Cu5As in Cmmm by hybrid DFT (HSE06) → formation energy -0.02 eV atom⁻¹
HfTe2S in P21/m by mBEEF (remark: doubtful: it includes the strain energy of another functional's geometry) → formation energy -0.82 eV atom⁻¹
LuWO4 in Cmmm by hybrid DFT (HSE06) → formation energy -2.60 eV atom⁻¹
Au2Te2S in C2/m by DFT (LDA) (remark: doubtful: it relaxed to a cell whose proportions differ from the given one's by over 8%) → formation energy 0.15 eV atom⁻¹